## N on O's site in amorphous InGaZnO4, at an O site originally bonded to In at 2.05 Å, In at 2.06 Å, In at 2.12 Å
HSE06 (relaxed in HSE06) results
remark: a learned potential made the glass; not checked against measurements, and a related check on crystals missed; one site in one model; includes a lasting rearrangement of the glass
transition level below conduction band (+1/0): 1.17 eV
transition level above valence band (+1/-1): 1.53 eV
transition level above valence band (+1/0): 1.27 eV

## Cl on O's site in amorphous Ga-Zn oxide (Ga:Zn = 1:1), at an O site originally bonded to Ga at 1.84 Å, Ga at 1.86 Å, Zn at 1.94 Å
HSE06 results
remark: a learned potential made the glass; not checked against measurements; one site in one model; includes a lasting rearrangement of the glass
transition level below conduction band (+1/-1): -0.22 eV

## interstitial O in amorphous In-Ga-O with an In/Ga atomic ratio of 1/2, site with a peroxo group for q = 0, binding Ga (1.95 Å) and In (2.25 Å) through one O, Ga (1.97 Å) and In (2.30 Å) through the other
HISS results
remark: a learned potential made the glass; not checked against measurements, and a related check on crystals missed; a single hole may be bound too weakly; one site in one model; includes a lasting rearrangement of the glass; a lower form of another sort isn't counted
transition level below conduction band (0/-1): 1.07 eV
transition level below conduction band (-1/-2): 2.14 eV
transition level above valence band (0/-1): 2.66 eV
transition level above valence band (-1/-2): 1.58 eV

## nitrogen substituting for oxygen in amorphous gallium zinc oxide with Ga:Zn = 5:1, O site originally coordinated by two Ga at 1.80 and 1.83 Å and one Zn at 2.03 Å
HSE06 (relaxed in HSE06) results
remark: a learned potential made the glass; not checked against measurements, and a related check on crystals missed; the RPA puts such levels lower in energy; one site in one model
transition level below conduction band (+1/-1): 1.48 eV

## substitutional nitrogen impurity (N_O) in amorphous In-Ga-Zn-O of composition In:Ga:Zn = 5:1:3, where the host O had one 1.88 Å bond to Ga and three bonds to In of 2.16, 2.18 and 2.23 Å
HISS results
remark: a learned potential made the glass; not checked against measurements, and a related check on crystals missed; a single hole may be bound too weakly; one site in one model
transition level below conduction band (+1/0): 0.81 eV
transition level below conduction band (0/-1): 0.81 eV
transition level above valence band (+1/0): 2.13 eV
transition level above valence band (0/-1): 2.13 eV

## substitutional nitrogen impurity (N_O) in amorphous In-Ga-Zn-O of composition In:Ga:Zn = 2:3:1, O site originally coordinated by two Ga at 1.81 and 1.87 Å and one In at 2.25 Å
HSE06 results
remark: a learned potential made the glass; not checked against measurements, and a related check on crystals missed; a single hole may be bound too weakly; one site in one model
transition level below conduction band (+1/0): 0.95 eV
transition level below conduction band (0/-1): 1.39 eV
transition level above valence band (+1/0): 1.64 eV
transition level above valence band (0/-1): 1.20 eV

## interstitial O in amorphous In-Zn-O with an In/Zn atomic ratio of 1/3, at a site where it rests at charge 0 as a peroxide ion, with O bonded to Zn at 2.06 Å, Zn at 2.06 Å, In at 2.40 Å, and O bonded to Zn at 1.96 Å, Zn at 2.16 Å, Zn at 2.24 Å
HISS results
remark: a learned potential made the glass; not checked against measurements, and a related check on crystals missed; one site in one model; includes a lasting rearrangement of the glass
transition level below conduction band (0/-2): 1.08 eV
transition level above valence band (0/-2): 1.94 eV

## self-trapped holes (a peroxide at charge +2) in amorphous In-Ga-Zn oxide (In:Ga:Zn = 4:2:3), on atoms within a few Å of an O site at the top of the valence band, originally bonded to Ga at 1.83 Å, Zn at 1.89 Å, Zn at 1.92 Å
HSE06 results
remark: a learned potential made the glass; not checked against measurements, and a related check on crystals missed; one site in one model
transition level below conduction band (+2/0): 1.39 eV
transition level above valence band (+2/0): 0.75 eV